First-principles data

* low-density amorphous InGaZnO4 (4.75 g/cm³), In atom (bonded to 5 O; to 6 O without the defect; 2.41 Å from the defect) at an O vacancy with one H 4.3 Å away (charge +1; as H on metal; the missing O was bonded to 2 In and 1 Ga; the metals nearest to the vacant site are Ga at 1.9 Å, In at 2.4 Å, In at 2.9 Å, Zn at 3.3 Å and Zn at 4.0 Å): r2SCAN (remark: such values missed their lab check, which had only other elements; a learned potential made the glass) ¹¹⁵In nuclear quadrupole coupling constant (C_Q) 211 MHz, quadrupolar asymmetry parameter ηQ 0.29
* Ge monomer on Cu(110): r²SCAN+rVV10 ΔE for adatom–surface atom exchange 0.284 eV
* rutile-structured SnO2 (110) surface without adsorbates, etch step SF4(g) → F (on 1 Sn) + SF3 (on 1 O) (SF4 breaking its S-F bond), 1.29 nm² cell: rev-vdW-DF2//r²SCAN+rVV10 (remark: not checked against measurements; sensitive to the slab's thickness) product energy relative to the separated reactants -1.75 eV
* perovskite SrZrO3 with 2 Sn for Zr in 8 formula units, one quasi-random cell, stress-free, space group P21/m: DD-PBE0 on r²SCAN+rVV10 geometries (remark: not checked against measurements) calculated band gap 5.81 eV
* 4H-SiC, Li_C, 4H polytype, quasi-cubic (k) C site, charge +1, Li relaxed off the site, like an interstitial beside a vacancy, no free-carrier scattering, 1e20 defects/cm³, averaged over directions: PBEsol (partly with r²SCAN force constants) + T-matrix and Boltzmann transport (remark: the same calculation in r2SCAN missed its lab check on dopants that give free carriers; the defect's scattering is probably a little low; from a small supercell, whose images affect the defect strongly; sensitive to a small gap between the defect's levels) lattice thermal conductivity suppression (1 − κL/κL,0) at room temperature 70 %, excess thermal resistivity at room temperature 5.6 m K/kW
* interstitial H near the interface of Al2O3 on cation-terminated In0.5Ga0.5As(001), 0.1 Å into the amorphous Al2O3 from interface 1, the upper cation-terminated (001) face of In0.5Ga0.5As against Al2O3, bonded to 1 O at charge +1, bonded to 1 O at charge -1: TASK (remark: one site in one model; the H stays a proton, with its electrons on the stack's own atoms; the same calculation in HSE06 missed its lab check) disproportionation energy U_eff for 2 D^q → D^(q+1) + D^(q−1), q = 0 -0.27 eV
* I elimination from adsorbed NbI5 to adsorbed NbI4 on Si-terminated NbSi2(10-12) already carrying 5.2 I/nm², 1.53 nm² cell: harmonic transition-state theory on r²SCAN+rVV10//rev-vdW-DF2 (remark: the same calculation in rev-vdW-DF2 missed its lab check on clean surfaces' barriers; it may split as it lands; only an estimate, as no saddle converged; may be too fast, as any rise to the separated fragments isn't counted) log10 of the forward rate constant in s⁻¹ at 200 °C 12.2, log10 of the forward rate constant in s⁻¹ at 300 °C 12.2, log10 of the forward rate constant in s⁻¹ at 400 °C 12.3
* alpha-GaN, Pt_i, charge +3, spin 1/2, about C1 symmetry, nucleus: Ga with 4 N at 1.93 to 1.98 Å, 4.32 Å from the atom with the most spin: r²SCAN on HSE06 geometries (remark: this charge is never the stable one; the isotropic part lacks core polarization; in a test radical the isotropic part was over 25% off the all-electron value) ⁶⁹Ga isotropic hyperfine coupling 105 MHz, b(⁶⁹Ga) (axial hf term, A∥ = a + 2b) 16.1 MHz